Task: estimate the OFR2 result for ZnHfMg (I4mm, tetragonal).
Answer: energy of formation -0.07 eV/atom